At the r²SCAN level, rhombohedral Re6Sr2S11 [R-3c, No. 167] (for T = 600 K) shows a phonon frequency below which 50% of the heat is carried for a grain size of 100 nm of 34 cm-1 and a phonon frequency below which 90% of the heat is carried for a grain size of 100 nm of 153 cm-1.